First-principles data

r2SCAN+rVV10 gives Rh2PtInB (P4/mmm, #123) (on the lattice of Rh2NiInB) (remark: doubtful: the average over energy may be far from the value at the Fermi level itself, and can even change the other way) a density of states within about 0.2 eV of the Fermi level of 0.184 states/eV per atom.
PBEsol gives Li2In2S3Se (C2) a volume of 23.2 Å³/atom.
MS-B86bl predicts that Mg2Bi2S4IBr (Cm) has an electron effective mass of 0.43 m_e.
HSE06 predicts that In2Al2NP3 (Amm2, #38) has a calculated smallest direct gap of 0.210 eV.
HSE06 predicts that AgPdH3 (P63/mmc, #194) (on the lattice of KPdH3) (remark: without LO-TO splitting) has a highest zone-center phonon of 1430 cm-1.
MS-B86bl predicts that Zn2Si (Fm-3m, #225) has a formation energy of 0.19 eV/atom.
PET-OMat-S (machine-learned potential) gives YScAu2Ge2 (P3m1, #156) (+1.6% biaxial strain in the (0001) plane, other dimensions held) an energy relative to the unstrained cell of 7.868 meV/atom and a mean in-plane stress, positive in tension of 3.753 GPa.
DD-r2SCANH gives RbCs2TeF (P4/mmm, #123) a calculated band gap of 3.62 eV.
PET-OMat-S+D3(BJ) (machine-learned potential) predicts that In3AlP3Bi (Cm, #8) has a lowest optical phonon at the zone centre (negative if imaginary) of 24.58 cm⁻¹.
mBEEF predicts that HfTiRu2 (Fm-3m, #225) (+2.4% biaxial strain in the (001) plane) has a density of states within about 0.2 eV of the Fermi level of 0.205 states/eV per atom, a mean Fermi velocity of 4.919 10⁵ m/s, an energy relative to the unstrained cell of 23.28 meV/atom and a mean in-plane stress, positive in tension of 10.63 GPa.
PBEsol+SOC gives CrCo5 (P-62m, #189) (remark: doubtful) a density of states within about 0.2 eV of the Fermi level of 1.081 states/eV per atom, a largest spin moment on one atom of 1.244 μB and a largest orbital moment on one atom, in size of 0.042 μB.
LDA predicts that Pt6SiGe3 (C2/m, #12) (-0.8% uniaxial strain along [100]) has a density of states within about 0.2 eV of the Fermi level of 0.382 states/eV per atom.
HSE06 predicts that SnGe5Si2 (Pmm2, #25) has a formation energy of 0.05 eV/atom.
HSE06 predicts that Pb2Sn2SeSTe2 (Pm, #6) (remark: doubtful: the cells may differ in a second way, such as a distortion that only some of them made, so their differences needn't come from the stated change) has a calculated band gap of 0.57 eV.
HSE06 gives PbTiS3 (P4mm, #99) a density of 4.728 g/cm³, a mean distance to the nearest neighbour of 2.391 Å, a lattice constant a of 4.649 Å, a lattice constant c of 5.708 Å and a mean distance from the S site to its first shell of neighbours of 2.375 Å. In experiments on PbTiS3 (tetragonal), the density is 5.74 g/cm³ (calculated from X-ray cell).
MACE-MPA-0 (machine-learned potential) gives Au2AgSn (Pm, #6) (remark: doubtful) a formation energy of -0.07 eV/atom.